Sb4Ta2O11 in P-1, +3% isotropic strain within the (001) plane by MACE-MPA-0+D3(BJ) (machine-learned potential) → energy relative to the unstrained cell 12.76 meV/atom, mean in-plane stress, positive in tension 3.820 GPa
Ge2SiN4 in Fd-3m, -1.5% biaxial strain in the (001) plane by PET-OMat-S (machine-learned potential) → energy relative to the unstrained cell 6.573 meV/atom, mean in-plane stress, positive in tension -7.532 GPa